Simulation summary

## Si32C16O48H32 model of organosilicate glass (SiCOH) in which one bridge in four is CH2, reaction Si-C + H2 → Si-H + H-C of one molecule with one Si-C bond, scission of a representative 1.88 Å bond, with 2 O and 2 C around the attacked silicon and 2 H and 2 Si around the leaving carbon, whose other bonds lie 107°, 108° and 118° from it
PBE0-D3(BJ) on r2SCAN+rVV10 geometries results
remark: barely checked against measurements; the glass is a bond-switching model; other bonds change too; probably about 0.2 eV too low, to judge by coupled cluster on molecules
energy of the activated complex relative to the free gas and the bare glass: 2.92 eV
barrier height from the molecule's lowest-energy configuration adjacent to the bond: 3.05 eV